With r2SCAN meta-GGA, we obtain for La2YAg (space group Imm2) a field gradient Vzz (Y) of 10.1 ×10²¹ V/m², a field gradient's asymmetry (Y) of 0.24, a field gradient Vzz (Ag) of -4.42 ×10²¹ V/m² and a field gradient's asymmetry (Ag) of 0.34.